Calculated properties

compound & system & functional & remark & second-moment width √M_2 of the full In, Ga and H ESR hyperfine envelope [mT] & rms EPR linewidth ΔB_rms (whole pattern, In, Ga and H hyperfine structure, top-contributing nucleus left out) [mT] & spin participation ratio (as a fraction of a cell of about 160 atoms) \\
\hline
a-GaZnO (Ga:Zn = 1:1) & O vacancy (charge +1; the missing O was bonded to 3 Ga; nearest metals Ga at 1.6 Å, Ga at 1.9 Å, Ga at 2.7 Å, Zn at 3.2 Å and Zn at 3.2 Å) & LAK on r2SCAN geometries & not checked against measurements; a learned potential made the glass; this form is never the stable one in HSE06 & 47.7 & 27.8 & 0.047 \\